Experiment gives SrRuO3 (perovskite, Pnma) an ordered moment of 1.4 μB (for Ru, neutron diffraction). At the PBEsol level, SrRuO$_3$ (space group Imma) shows a DOS within ~0.2 eV of E$_F$ of 1.060 states/eV per atom and a highest spin moment of any atom of 0.000 μ_B.
At the PBEsol level, InPO$_4$ (space group Pnma) (-1.2% [010] uniaxial strain) shows a strain energy E$_s$ of 0.871 meV atom⁻¹ and a uniaxial stress (tension positive) of -1.572 GPa.
At the PBE+D3 level, Li$_4$AsH (space group I4$_1$/a) shows a calculated bandgap of 0.85 eV.
According to SevenNet-l3i5 (machine-learned potential), Fe$_3$Co$_3$Pd$_2$Ni$_4$ (space group Cm) (+2.4% [100] uniaxial strain) has a mean atomic volume of 11.7 A^3/atom.
According to PET-MAD-S 1.6 (machine-learned potential), CsKF2 (space group P4/mmm) has an E$_f$ of -2.86 eV atom⁻¹.
According to PBE, Ni$_2$Pt$_2$GeSi$_3$ (space group Pm) has a DOS within ~0.2 eV of E$_F$ of 0.257 states/eV per atom.
At the vdW-DF-cx level, CuC2N2S2 (space group P-1) (+2% biaxial strain in the (010) plane) shows a DOS within ~0.2 eV of E$_F$ of 0.290 states/eV per atom, a strain energy E$_s$ of 0.831 meV atom⁻¹ and an average of the two in-plane principal stresses (tension taken as positive) of 0.447 GPa.
At the rev-vdW-DF2 level, Hf$_2$ZrTiO$_8$ (space group C222) ((001) in-plane biaxial strain of +4.5%, no out-of-plane cell relaxation) (remark: doubtful) shows a m$_e$* of 1.06 m_e.